r2SCAN gives intermetallic Fe$_{2}$Ni (I4/mmm) a formation energy of -0.02 eV per atom.
r²SCAN+rVV10 gives GeC (Immm) a magnetic moment of 0.00 μB per atom.
r2SCAN predicts that intermetallic YPtAl (P$\bar{6}$m2) has a magnetic moment of 0.00 μB per atom.
r²SCAN+DMFT at 600 K with a fixed double counting, paramagnetic gives Cr$_{4}$Mg$_{2}$ScLiSi$_{4}$ (P4/nmm) a paramagnet's gap by DMFT of 0.0 eV, a largest instantaneous local moment along one axis by DMFT of 2.24 μB and a paramagnet's largest lasting local moment along one axis by DMFT of 1.07 μB.
r²SCAN+rVV10 predicts that Ag$_{2}$MnV$_{3}$S$_{8}$ (silver manganese vanadium sulfide) (R3m) has a density of 4.37 g/cm³, an energy above competing phases of 9 meV/atom, a cohesive energy of 4.38 eV/atom and a states at Fermi level of 0.46 per eV per atom.
r²SCAN+rVV10 predicts that Ag$_{2}$ZnSnS$_{3}$ (silver zinc tin sulfide) (C2) has a volume of 20.7 Å³ per atom.
r²SCAN+rVV10 predicts that Cu$_{3}$Si$_{2}$Bi$_{3}$ (P2$_{1}$/c) has a magnetic moment of 0.00 μB per atom.
r2SCAN gives Cu$_{2}$RhTi$_{2}$Ge$_{2}$Si$_{2}$ (P2$_{1}$2$_{1}$2$_{1}$) a formation energy of -0.38 eV per atom.
r²SCAN+rVV10 gives intermetallic Lu$_{2}$Bi$_{3}$ (P4/nmm) a magnetic moment of 0.00 μB per atom.
SCAN predicts that Al$_{2}$Cs$_{26}$P$_{6}$Te$_{7}$ (P$\bar{3}$) has a density of 3.94 g/cm³.
r2SCAN gives intermetallic WRu$_{3}$ (Pmm2) a formation energy of -0.01 eV per atom.
r²SCAN+rVV10 predicts that Fe$_{2}$NbSb (iron niobium antimonide) (P3m1) (remark: the magnetic order is undecided) has a magnetic moment of 0.66 μB per atom.
r²SCAN+rVV10 predicts that SrPb2 (P-3m1) has a formation energy of -0.51 eV per atom.
r2SCAN predicts that WTaFeMnSr$_{2}$Ba$_{2}$O$_{12}$ (Cc) has a magnetic moment of 0.00 μB per atom.
r2SCAN predicts that CsSr4YAs4 (P63/mmc) has a calculated band gap of 0.49 eV.
r²SCAN+rVV10 gives BaCaAu$_{2}$As$_{2}$ (barium calcium gold arsenide) (Pnnm) a density of 8.10 g/cm³, an energy above competing phases of 41 meV/atom, a cohesive energy of 4.03 eV/atom and a states at Fermi level of 0.03 per eV per atom.